Computed values

- Sr2Ti2O5 (space group Pbam): r2SCAN+U electrons per atom (filled shells, Ti 3d) 2.2, band centre from the Fermi level (filled shells, Ti 3d) -4.64 eV, electrons per atom (filled shells, O 2p) 5.1, band centre from the Fermi level (filled shells, O 2p) -5.42 eV
- orthorhombic BaMgPd (space group #63): r2SCAN+rVV10 electrons per atom (filled shells, Ba 5p) 6.0, band centre from the Fermi level (filled shells, Ba 5p) -14.27 eV, electrons per atom (filled shells, Pd 4d) 9.7, band centre from the Fermi level (filled shells, Pd 4d) -3.07 eV
- VCoGa (space group P-62m): r2SCAN electrons per atom (filled shells, Ga 4p) 2.6, band centre from the Fermi level (filled shells, Ga 4p) -3.88 eV
- Mn2ZrSnO6 (space group R3): r2SCAN+U electrons per atom (filled shells, Mn 3d) 5.2, band centre from the valence band top (filled shells, Mn 3d) -2.20 eV, electrons per atom (filled shells, Zr 4d) 1.8, band centre from the valence band top (filled shells, Zr 4d) -4.26 eV, electrons per atom (filled shells, Sn 5s) 0.6, band centre from the valence band top (filled shells, Sn 5s) -7.39 eV
- orthorhombic Ca11GaSb9 (space group #45): r2SCAN+rVV10 electrons per atom (filled shells, Ga 4s) 1.2, band centre from the valence band top (filled shells, Ga 4s) -6.83 eV, electrons per atom (filled shells, Ga 4p) 2.2, electrons per atom (filled shells, Sb 5s) 1.7, band centre from the valence band top (filled shells, Sb 5s) -8.73 eV, electrons per atom (filled shells, Sb 5p) 4.6
- Li3AlAs2 (space group Ibam): r2SCAN electrons per atom (filled shells, Al 3p) 2.0, electrons per atom (filled shells, As 4s) 1.6, band centre from the valence band top (filled shells, As 4s) -10.06 eV, electrons per atom (filled shells, As 4p) 4.4, band centre from the valence band top (filled shells, As 4p) -2.02 eV
- tetragonal HfMnPt6 (space group #123): r2SCAN electrons per atom (filled shells, Hf 5d) 2.9, band centre from the Fermi level (filled shells, Hf 5d) -3.80 eV, electrons per atom (filled shells, Mn 3d) 5.4, band centre from the Fermi level (filled shells, Mn 3d) -2.88 eV, electrons per atom (filled shells, Pt 5d) 9.0, band centre from the Fermi level (filled shells, Pt 5d) -3.50 eV
- monoclinic SrLaMnFeO6 (space group #8): r2SCAN+U electrons per atom (filled shells, Fe 3d) 5.6, band centre from the valence band top (filled shells, Fe 3d) -5.95 eV, electrons per atom (filled shells, O 2p) 5.0, band centre from the valence band top (filled shells, O 2p) -2.63 eV
- Cd5OS4 (space group I-4m2): r2SCAN electrons per atom (filled shells, Cd 4d) 10, band centre from the valence band top (filled shells, Cd 4d) -7.39 eV, electrons per atom (filled shells, O 2p) 5.3, band centre from the valence band top (filled shells, O 2p) -1.91 eV, electrons per atom (filled shells, S 3p) 5.2, band centre from the valence band top (filled shells, S 3p) -1.94 eV
- monoclinic Ca3Cu3(AsO4)4 (space group #5): r2SCAN+U electrons per atom (filled shells, Cu 3d) 9.2, band centre from the valence band top (filled shells, Cu 3d) -3.23 eV, electrons per atom (filled shells, As 4s) 0.5, band centre from the valence band top (filled shells, As 4s) -8.42 eV, electrons per atom (filled shells, As 4p) 1.2, band centre from the valence band top (filled shells, As 4p) -4.60 eV
- tetragonal La2CrIr3As4 (space group #115): r2SCAN electrons per atom (filled shells, Ir 5d) 8.0, band centre from the Fermi level (filled shells, Ir 5d) -3.14 eV, electrons per atom (filled shells, As 4s) 1.5, band centre from the Fermi level (filled shells, As 4s) -12.04 eV, electrons per atom (filled shells, As 4p) 3.5, band centre from the Fermi level (filled shells, As 4p) -4.47 eV
- monoclinic Sr3LaCo2O8 (space group #8): r2SCAN+U electrons per atom (filled shells, La 5d) 1.2, band centre from the valence band top (filled shells, La 5d) -2.59 eV, electrons per atom (filled shells, La 4f) 0.2, band centre from the valence band top (filled shells, La 4f) -1.80 eV, electrons per atom (filled shells, Co 3d) 6.8, band centre from the valence band top (filled shells, Co 3d) -4.42 eV
- tetragonal NbV2Ir3 (space group #123): r2SCAN electrons per atom (filled shells, Nb 4d) 4.2, band centre from the Fermi level (filled shells, Nb 4d) -2.66 eV, electrons per atom (filled shells, V 3d) 3.8, band centre from the Fermi level (filled shells, V 3d) -2.44 eV, electrons per atom (filled shells, Ir 5d) 7.9, band centre from the Fermi level (filled shells, Ir 5d) -3.54 eV
- orthorhombic Cs2CoRhS4 (space group #70): r2SCAN+rVV10 electrons per atom (filled shells, Cs 5p) 6.0, band centre from the valence band top (filled shells, Cs 5p) -8.72 eV, electrons per atom (filled shells, Co 3d) 7.4, band centre from the valence band top (filled shells, Co 3d) -3.45 eV, electrons per atom (filled shells, Rh 4d) 7.8, band centre from the valence band top (filled shells, Rh 4d) -3.70 eV
- KCa2AtO6 (space group R3): r2SCAN electrons per atom (filled shells, K 3p) 6.0, band centre from the valence band top (filled shells, K 3p) -11.07 eV, electrons per atom (filled shells, At 6p) 1.5, band centre from the valence band top (filled shells, At 6p) -4.87 eV, electrons per atom (filled shells, O 2p) 5.1, band centre from the valence band top (filled shells, O 2p) -1.48 eV
- monoclinic K3BiBr6 (space group #14): r2SCAN+rVV10 electrons per atom (filled shells, K 3p) 6.0, band centre from the valence band top (filled shells, K 3p) -11.95 eV, electrons per atom (filled shells, Bi 6s) 2.0, band centre from the valence band top (filled shells, Bi 6s) -9.05 eV, electrons per atom (filled shells, Bi 6p) 2.0, electrons per atom (filled shells, Br 4p) 5.6
- orthorhombic SrYGa (space group #62): r2SCAN electrons per atom (filled shells, Y 4d) 2.0, band centre from the valence band top (filled shells, Y 4d) -1.29 eV, electrons per atom (filled shells, Ga 4s) 1.3, band centre from the valence band top (filled shells, Ga 4s) -5.76 eV, electrons per atom (filled shells, Ga 4p) 3.2, band centre from the valence band top (filled shells, Ga 4p) -1.08 eV
- In2HfF6 (space group P-3m1): r2SCAN+rVV10 electrons per atom (filled shells, F 2p) 5.6, band centre from the valence band top (filled shells, F 2p) -4.43 eV
- cubic Ba4NpZr3O12 (space group #229): r2SCAN+U electrons per atom (filled shells, Ba 5p) 5.9, band centre from the valence band top (filled shells, Ba 5p) -12.55 eV, electrons per atom (filled shells, Np 6d) 1.5, band centre from the valence band top (filled shells, Np 6d) -4.30 eV, electrons per atom (filled shells, Np 5f) 3.8, band centre from the valence band top (filled shells, Np 5f) -0.90 eV
- orthorhombic LaY2RhAl3Si2 (space group #38): r2SCAN electrons per atom (filled shells, La 5d) 2.4, band centre from the Fermi level (filled shells, La 5d) -2.63 eV, electrons per atom (filled shells, La 4f) 0.2, band centre from the Fermi level (filled shells, La 4f) -2.00 eV, electrons per atom (filled shells, Y 4d) 2.1, band centre from the Fermi level (filled shells, Y 4d) -2.59 eV
- monoclinic CsTl2BrF2 (space group #11): r2SCAN+rVV10 electrons per atom (filled shells, Br 4p) 5.5, band centre from the valence band top (filled shells, Br 4p) -1.05 eV, electrons per atom (filled shells, F 2p) 5.7, band centre from the valence band top (filled shells, F 2p) -2.66 eV
- monoclinic C13H11ClO3 (space group #4): r2SCAN+rVV10 electrons per atom (filled shells, Cl 3p) 5.1, band centre from the valence band top (filled shells, Cl 3p) -3.27 eV
- trigonal Cs3Li2SnI9 (space group #164): r2SCAN+rVV10 electrons per atom (filled shells, Cs 5p) 6.0, band centre from the valence band top (filled shells, Cs 5p) -7.57 eV, electrons per atom (filled shells, Sn 5s) 1.3, band centre from the valence band top (filled shells, Sn 5s) -7.78 eV, electrons per atom (filled shells, Sn 5p) 2.1, electrons per atom (filled shells, I 5p) 5.5
- CuAsF6 (space group C2/m): r2SCAN electrons per atom (filled shells, Cu 3d) 9.7, band centre from the valence band top (filled shells, Cu 3d) -0.52 eV, electrons per atom (filled shells, As 4s) 0.8, band centre from the valence band top (filled shells, As 4s) -12.50 eV, electrons per atom (filled shells, As 4p) 0.9, band centre from the valence band top (filled shells, As 4p) -9.59 eV